Ge2N2O(110) surface [#36], 14.8 Å thick film
functional: LDA
electron affinity: 4.6 eV

SrGa2In2(010) surface [#44], 9.8 Å thick film
functional: PBE
work function: 3.8 eV

Ti5NbN6(100) surface [#12], 19.1 Å thick film
functional: rev-vdW-DF2
remark: doubtful: it includes the strain energy of another functional's geometry
surface energy: 1.7 J/m²

Li5Cl3Br2 [#166], substitutional I impurity at the Br site (I_Br), 1-in-8 replacement
functional: HSEsol
calculated widest gap near the Fermi level: 5.749 eV
calculated gap between filled and empty levels: 5.749 eV

GaAlAs2 [#8], neutral vacancy on the As sublattice (V_As) (site 1 of 4), biaxial ε_∥ = -0.8% in (100) ({0001} in hexagonal indices), 32 atoms/cell, μ_i from the pure elements
functional: PBEsol
formation energy: 3.1 eV

HfTi(010) surface [#8], 4.6 Å thick film
functional: PBEsol
work function: 3.4 eV

Ag2Sb2TeSe3 [#139]
functional: SevenNet-l3i5 (machine-learned potential)
formation energy: -0.1 eV per atom

GeBi2Te4 [#166]
functional: PET-MAD-S 1.6 (machine-learned potential)
remark: doubtful: it includes the strain energy of another functional's geometry
formation energy: -0.2 eV per atom
measured: formation enthalpy -114 kJ/mol

Ta2Nb2AsP3 [#8]
functional: LDA
calculated gap between filled and empty levels: 0.000 eV

BaRuNiAs2 [I-4m2], neutral Ba vacancy, 25-atom cell, from the pure elements
functional: r2SCAN
formation energy: 2.3 eV

Fe3Ge [Pm-3m], (111) surface, 4.2 Å film
functional: r2SCAN
density of states within about 0.2 eV of the Fermi level: 1.176 states/eV per atom
spin polarisation near the Fermi level: -56.35 %
largest spin moment on one atom: 2.849 μB

CoPtGe2 [Pmn21], (100) surface, 7.2 Å film
functional: PBE
work function: 4.6 eV

TiTaAl6 [#123], neutral vacancy on the Ta sublattice (V_Ta), 32-atom cell, chemical potentials of the pure elements
functional: PET-MAD-S 1.6 (machine-learned potential)
formation energy: 2.1 eV

Sr2NF(11-20) surface [#166], 5.7 Å thick film
functional: PBE
ionization energy: 2.4 eV

Zr2AlSb [Pmn21]
functional: PET-MAD-S 1.6 (machine-learned potential)
volume: 21 Å³ per atom

SnSSe, neutral vacancy on the Sn sublattice (V_Sn) (next to 2 S and 4 Se) in a sheet, 27-atom simulation cell
functional: r2SCAN
remark: doubtful
ionization energy: 6.1 eV

In3GaN3As(11-20) surface [#156], 7.1 Å thick film
functional: r2SCAN+rVV10
calculated band gap: 0.1 eV

TiGeO4 [#65]
functional: r2SCAN
volume: 10 Å³ per atom

TaVTi2O8 [Immm]
functional: PBE
formation energy: -2.8 eV per atom

Sc8AlGaN10 [#166]
functional: PBE
remark: doubtful: the cell and its end members may not have kept one structure
energy of mixing from Sc4GaN5 and Sc4AlN5 in the R-3m structure: 0.806 meV/atom

CrTaO4 [#65], substitutional Nb impurity at the Ta site (Nb_Ta), 1-in-4 replacement
functional: PBE
remark: doubtful
substitution energy: 0.5 eV

TaNbAsP [#7]
functional: r2SCAN
lattice constant a: 4.803 Å
lattice constant b: 4.798 Å
lattice constant c: 6.259 Å
β of the conventional cell: 112.5 °

CaF2-type CoSi2(110) surface, 9.4 Å thick film
functional: r2SCAN
density of states within about 0.2 eV of the Fermi level: 0.517 states/eV per atom

InGa2AsSb2 [#156], substitutional Sn impurity at the Sb site (Sn_Sb) (next to 1 Ga and 3 In), 1-in-8 replacement
functional: PBE
substitution energy: 0.5 eV

stishovite (SiO2) [P42/mnm], neutral O vacancy, 24-atom cell, Si-rich
functional: PBE
remark: doubtful: it includes the strain energy of another functional's geometry
formation energy: 2.3 eV

AgSbTeSe [#119]
functional: PBEsol
calculated band gap: 0.0 eV

GaAl3N4 [#6], neutral interstitial N (N_i), 32-atom simulation cell
functional: PBEsol
net spin moment of the cell: 1 μB
largest spin moment on one atom: 0.388 μB

In4AsP3 [P-43m]
functional: r2SCAN
formation energy: -0.4 eV per atom

MgHg2 [#139], neutral vacancy on the Hg sublattice (V_Hg), 27-atom simulation cell
functional: PBE
density of states within about 0.4 eV of the Fermi level: 0.354 states/eV per atom

InGaAlN3 [#8], substitutional Pb impurity at the In site (Pb_In) (site 2 of 2), 1-in-6 replacement
functional: LDA
calculated widest gap near the Fermi level: 0.725 eV
calculated gap between filled and empty levels: 0.000 eV

Hf3Ta3BC5 [#8], substitutional Ti impurity at the Ta site (Ti_Ta) (next to 1 B and 5 C), dopant: Ti, 16.7%
functional: r2SCAN
density of states within about 0.4 eV of the Fermi level: 0.228 states/eV per atom

rutile-type MnF2
functional: HSE06
calculated widest gap near the Fermi level: 4.843 eV
calculated gap between filled and empty levels: 4.843 eV
largest spin moment on one atom: 4.642 μB
measured: band gap 9.0 eV (rutile), ordered moment 4.98 μB (rutile, for Mn, extrapolated to 0 K)